According to r2SCAN, B at the Σ5 (310)[001] symmetric tilt grain boundary in bcc Mo (1.27 solute atoms per nm²) (remark: this method missed its lab check) has a segregation energy from its most stable site in bulk Mo (negative if bound) (most stable site) of -3.37 eV.